DFT results

V₂ZrS₅Te (P3m1), on the lattice of V2MoS5Te by HSE06+D3(BJ) → calculated bandgap energy 0.0 eV
ScTi₂Nb₃Mo₃Ga₃ (Cmm2) by HSE03 → near-Fermi-level density of states (DOS, window half-width ≈ 0.4 eV) 0.438 states/eV per atom, TiNbMoGa–ScNbMoGa mixing energy (P4mm endmembers as reference) 8.636 meV atom⁻¹